Simulation summary

We ran DFT (r2SCAN) on an O atom (bonded to 1 Ga and 2 Zn; 3.08 Å from the defect) at an O vacancy holding one H (charge +1; as H on metal; the missing O was bonded to 2 In and 2 Ga; nearest metals Ga at 1.9 Å, In at 2.2 Å, Ga at 2.6 Å, In at 2.8 Å and In at 3.5 Å) in non-crystalline InGaZnO₄ formed by cooling at 270 kelvin per picosecond (remark: not checked against measurements; a learned potential made the glass; without the cell's charged background, about 0.2 eV higher per unit of positive charge; with the core hole its sign may differ) and found that its O 1s binding energy shift in the initial-state approximation, relative to the O mean in the pristine film is -0.65 eV and its defect-induced initial-state shift in the O 1s binding energy of the same atom is -0.17 eV.
We ran DFT (r2SCAN) on an O atom (bonded to 4 In; 3.70 Å from the defect) at interstitial H (charge +1; as a hydroxyl; nearest metals Zn at 2.4 Å, In at 2.6 Å, Ga at 2.6 Å, In at 2.8 Å and In at 3.1 Å) in amorphous multicomponent oxide with In, Ga and Zn cations in a mole ratio of 5:1:3 (remark: not checked against measurements; a learned potential made the glass; without the cell's charged background, about 0.2 eV higher per unit of positive charge; with the core hole its sign may differ) and found that its O 1s binding energy shift in the initial-state approximation, relative to the O mean in the pristine film is 0.64 eV and its defect-induced initial-state shift in the O 1s binding energy of the same atom is 0.12 eV.
We ran DFT (r2SCAN) on an O atom (bonded to 2 Ga and 2 Zn; 3.84 Å from the defect) at an O vacancy holding one H (charge +1; as H on metal; the missing O was bonded to 2 In, 1 Ga and 1 Zn; nearest metals In at 2.1 Å, In at 2.2 Å, Ga at 2.2 Å, Zn at 2.6 Å and Zn at 3.6 Å) in amorphous multicomponent oxide with In, Ga and Zn cations in a mole ratio of 1:3:2 (remark: not checked against measurements; a learned potential made the glass; without the cell's charged background, about 0.2 eV higher per unit of positive charge; with the core hole its sign may differ) and found that its O 1s binding energy shift in the initial-state approximation, relative to the O mean in the pristine film is 0.54 eV and its defect-induced initial-state shift in the O 1s binding energy of the same atom is 0.26 eV.
We ran DFT (r2SCAN) on an O atom (bonded to 3 In and 1 Ga; 3.30 Å from the defect) at an O vacancy (charge 0; the missing O was bonded to 2 In and 2 Ga; nearest metals In at 1.9 Å, Ga at 2.2 Å, In at 2.3 Å, Ga at 2.4 Å and In at 2.9 Å) in amorphous multicomponent oxide with In, Ga and Zn cations in a mole ratio of 3:2:1 (remark: not checked against measurements; a learned potential made the glass; with the core hole its sign may differ) and found that its O 1s binding energy shift in the initial-state approximation, relative to the O mean in the pristine film is 0.24 eV and its defect-induced initial-state shift in the O 1s binding energy of the same atom is 0.04 eV.
When an O atom (bonded to 3 Ga; 3.11 Å from the defect) at an O vacancy (charge 0; the missing O was bonded to 3 Ga; nearest metals Ga at 1.3 Å, Ga at 1.7 Å, Ga at 3.0 Å, Ga at 3.2 Å and Ga at 3.3 Å) in am-Ga₂O₃ is calculated with DFT (r2SCAN) (remark: not checked against measurements; a learned potential made the glass; includes a lasting rearrangement of the glass; with the core hole its sign may differ), the O 1s binding energy shift in the initial-state approximation, relative to the O mean in the pristine film is 0.35 eV and the defect-induced initial-state shift in the O 1s binding energy of the same atom is -0.37 eV.
We ran DFT (r2SCAN) on an O atom (bonded to 1 In, 1 Ga and 1 Zn; 3.21 Å from the defect) at interstitial H (charge +1; as a hydroxyl; nearest metals Zn at 2.4 Å, Ga at 2.5 Å, In at 2.7 Å, Zn at 2.8 Å and Ga at 3.1 Å) in amorphous multicomponent oxide with In, Ga and Zn cations in a mole ratio of 2:1:1 (remark: not checked against measurements; a learned potential made the glass; without the cell's charged background, about 0.2 eV higher per unit of positive charge; with the core hole its sign may differ) and found that its O 1s binding energy shift in the initial-state approximation, relative to the O mean in the pristine film is -0.08 eV and its defect-induced initial-state shift in the O 1s binding energy of the same atom is 0.09 eV.
When an O atom (bonded to 3 In and 1 Ga; 2.87 Å from the defect) at an O vacancy (charge +2; the missing O was bonded to 4 In; nearest metals In at 2.4 Å, Ga at 2.4 Å, In at 2.6 Å, In at 2.7 Å and In at 2.7 Å) in amorphous multicomponent oxide with In, Ga and Zn cations in a mole ratio of 3:1:1 is calculated with DFT (r2SCAN) (remark: not checked against measurements; a learned potential made the glass; the structure isn't a minimum in HSE06; without the cell's charged background, about 0.2 eV higher per unit of positive charge; with the core hole its sign may differ), the O 1s binding energy shift in the initial-state approximation, relative to the O mean in the pristine film is 0.26 eV and the defect-induced initial-state shift in the O 1s binding energy of the same atom is 0.23 eV.
We ran DFT (r2SCAN) on an O atom (bonded to 1 In and 2 Ga; 2.56 Å from the defect) at interstitial H (charge -1; as a hydroxyl; nearest metals In at 2.5 Å, Ga at 2.5 Å, In at 2.6 Å, In at 2.6 Å and In at 2.9 Å) in amorphous In-Ga oxide (In:Ga = 2:1) (remark: not checked against measurements; a learned potential made the glass; it may ionize in a larger cell; metals trap two of the electrons, and in HSE06 such forms are almost never as stable as charge +1; includes a lasting rearrangement of the glass; without the cell's charged background, about 0.2 eV higher per unit of positive charge; with the core hole its sign may differ) and found that its O 1s binding energy shift in the initial-state approximation, relative to the O mean in the pristine film is -0.38 eV and its defect-induced initial-state shift in the O 1s binding energy of the same atom is 0.08 eV.
We ran DFT (r2SCAN) on an O atom (bonded to 4 In and 1 Zn; 2.87 Å from the defect) at interstitial H (charge -1; as H on metal; nearest metals In at 1.9 Å, In at 1.9 Å, Zn at 2.8 Å, Zn at 2.9 Å and In at 3.1 Å) in amorphous In-Zn oxide (In:Zn = 5:1) (remark: not checked against measurements; a learned potential made the glass; usually not the lowest form at this charge; includes a lasting rearrangement of the glass; without the cell's charged background, about 0.2 eV higher per unit of positive charge; with the core hole its sign may differ) and found that its O 1s binding energy shift in the initial-state approximation, relative to the O mean in the pristine film is 0.16 eV and its defect-induced initial-state shift in the O 1s binding energy of the same atom is 0.19 eV.
When an O atom (bonded to 2 In and 1 Ga; to 1 In and 2 Ga without the defect; 2.29 Å from the defect) at an O vacancy holding one H (charge +1; as H on metal; the missing O was bonded to 1 In and 2 Ga; nearest metals Ga at 1.8 Å, In at 1.9 Å, Ga at 2.2 Å, Ga at 3.6 Å and Ga at 3.7 Å) in amorphous multicomponent oxide with In, Ga and Zn cations in a mole ratio of 1:2:1 is calculated with DFT (r2SCAN) (remark: not checked against measurements; a learned potential made the glass; includes a lasting rearrangement of the glass; without the cell's charged background, about 0.2 eV higher per unit of positive charge; with the core hole its sign may differ), the O 1s binding energy shift in the initial-state approximation, relative to the O mean in the pristine film is 0.15 eV and the defect-induced initial-state shift in the O 1s binding energy of the same atom is -0.05 eV.
We ran DFT (r2SCAN) on an O atom (bonded to 4 In; 2.68 Å from the defect) at interstitial H (charge -1; as H on metal; nearest metals Ga at 1.6 Å, In at 1.8 Å, Ga at 3.3 Å, In at 3.3 Å and In at 3.5 Å) in amorphous In-Ga-O with In:Ga = 1:1 (remark: not checked against measurements; a learned potential made the glass; usually not the lowest form at this charge; includes a lasting rearrangement of the glass; without the cell's charged background, about 0.2 eV higher per unit of positive charge; with the core hole its sign may differ) and found that its O 1s binding energy shift in the initial-state approximation, relative to the O mean in the pristine film is -0.20 eV and its defect-induced initial-state shift in the O 1s binding energy of the same atom is -0.41 eV.
When an O atom (bonded to 3 In and 1 Ga; 2.51 Å from the defect) at interstitial H (charge -1; as H on metal; nearest metals In at 1.9 Å, In at 2.0 Å, Ga at 2.8 Å, Ga at 3.0 Å and In at 3.1 Å) in amorphous multicomponent oxide with In, Ga and Zn cations in a mole ratio of 10:1:1 is calculated with DFT (r2SCAN) (remark: not checked against measurements; a learned potential made the glass; usually not the lowest form at this charge; without the cell's charged background, about 0.2 eV higher per unit of positive charge; with the core hole its sign may differ), the O 1s binding energy shift in the initial-state approximation, relative to the O mean in the pristine film is 0.13 eV and the defect-induced initial-state shift in the O 1s binding energy of the same atom is -0.03 eV.
When an O atom (bonded to 1 In, 1 Ga and 2 Zn; 2.71 Å from the defect) at an O vacancy holding one H (charge +1; as H on metal; the missing O was bonded to 3 In; nearest metals In at 2.1 Å, In at 2.2 Å, In at 2.6 Å, Zn at 3.3 Å and Zn at 3.5 Å) in amorphous In-Ga-Zn oxide (In:Ga:Zn = 3:1:2) is calculated with DFT (r2SCAN) (remark: not checked against measurements; a learned potential made the glass; without the cell's charged background, about 0.2 eV higher per unit of positive charge; with the core hole its sign may differ), the O 1s binding energy shift in the initial-state approximation, relative to the O mean in the pristine film is 0.66 eV and the defect-induced initial-state shift in the O 1s binding energy of the same atom is 0.01 eV.
When an O atom (bonded to 1 In, 2 Ga and 1 Zn; 2.99 Å from the defect) at an O vacancy holding one H (charge -1; as H on metal; the missing O was bonded to 1 Ga and 2 Zn; nearest metals Ga at 1.5 Å, Zn at 1.7 Å, Zn at 1.8 Å, Zn at 2.7 Å and Ga at 3.3 Å) in amorphous multicomponent oxide with In, Ga and Zn cations in a mole ratio of 1:3:6 is calculated with DFT (r2SCAN) (remark: not checked against measurements; a learned potential made the glass; metals trap two of the electrons, and in HSE06 such forms are almost never as stable as charge +1; without the cell's charged background, about 0.2 eV higher per unit of positive charge; with the core hole its sign may differ), the O 1s binding energy shift in the initial-state approximation, relative to the O mean in the pristine film is 0.14 eV and the defect-induced initial-state shift in the O 1s binding energy of the same atom is -0.17 eV.